DFT results

We ran PBEsol on HSE06 geometries on the V_Ge–Si_Ge pair in tetragonal GeO₂ (charge -3, spin 1/2, about C1 symmetry, nucleus: Ge with 6 O at 1.77 to 1.95 Å, 3.55 Å from the atom with the most spin) and found that its nuclear quadrupole coupling constant CQ of ⁷³Ge is 43.7 MHz and its site spin magnetisation (Voronoi-cell integration) is 0.000 electrons.

When the Y_Zr–Ge_Zr pair in baddeleyite (ZrO₂) (charge 0, spin 1/2, about C1 symmetry, nucleus: Ge with 6 O at 1.86 to 2.02 Å, part of the defect, 2.87 Å from the atom with the most spin) is calculated with r2SCAN on HSE06 geometries (remark: a lower, rearranged state exists), the nuclear quadrupole coupling constant CQ of ⁷³Ge is -4.26 MHz and the site spin magnetisation (Voronoi-cell integration) is -0.005 electrons.